MS2 gives a carbon-on-nitrogen substitution (CN) (site 2 of 4) in Si2GeN4 in P2_1/m, #11 (1 out of 16) (remark: doubtful: it includes the strain energy of another functional's geometry) a substitution energy of 3.34 eV.
MACE-MPA-0+D3(BJ) (machine-learned potential) gives an antimony-on-tin substitution (SbSn) (site 2 of 2) in Sn3TiSe8 in P-3m1, #164 (1 out of 9) a substitution energy of 0.62 eV.